Simulation summary

AlB2-type niobium diboride [P6/mmm] was studied in DFT-HSE06, where its DOS within ~0.2 eV of E$_{F}$ equals 0.289 states/eV per atom and its average Fermi velocity equals 9.655 10⁵ m/s.